rhenium adatom on copper (100) by transition-state theory on r2SCAN+rVV10 (remark: this method missed its lab check on barriers; functionals disagree on its spin) → single-path hopping rate in the most favourable direction at 25 °C 3.6 s⁻¹, single-path hopping rate in the most favourable direction at 100 °C 850 s⁻¹, single-path hopping rate in the most favourable direction at 250 °C 430000 s⁻¹, single-path hopping rate in the most favourable direction at 400 °C 1.4e+07 s⁻¹
single Ru adatom on bare rutile TiO2(110) by transition-state theory on PBEsol with r2SCAN+rVV10's prefactor (remark: the same calculation in r2SCAN+rVV10 missed its lab check on barriers; the adatom is metastable, as it's lower once it enters or rearranges the surface; assumes that the spin changes freely along the path; depends on the slab's thickness) → single-path hopping rate in the most favourable direction at 25 °C 6.2e+06 s⁻¹, single-path hopping rate in the most favourable direction at 100 °C 9.7e+07 s⁻¹, single-path hopping rate in the most favourable direction at 250 °C 2.2e+09 s⁻¹, single-path hopping rate in the most favourable direction at 400 °C 1.3e+10 s⁻¹
Nb/1T-ZrS2 monolayer (single adatom) by transition-state theory on PBEsol with r2SCAN+rVV10's prefactor (remark: the same calculation in r2SCAN+rVV10 missed its lab check on barriers) → single-path hopping rate in the most favourable direction at 25 °C 6.4e-11 s⁻¹, single-path hopping rate in the most favourable direction at 100 °C 2.7e-06 s⁻¹, single-path hopping rate in the most favourable direction at 250 °C 0.49 s⁻¹, single-path hopping rate in the most favourable direction at 400 °C 410 s⁻¹
sodium adatom on zinc (0001) by transition-state theory on PBEsol with r2SCAN+rVV10's prefactor (remark: the same calculation in r2SCAN+rVV10 missed its lab check on barriers; a barrier under about 0.01 eV isn't resolved; only a scale, as the barrier is under 3 kT) → single-path hopping rate in the most favourable direction at 25 °C 1.2e+12 s⁻¹, single-path hopping rate in the most favourable direction at 100 °C 1.2e+12 s⁻¹, single-path hopping rate in the most favourable direction at 250 °C 1.2e+12 s⁻¹, single-path hopping rate in the most favourable direction at 400 °C 1.2e+12 s⁻¹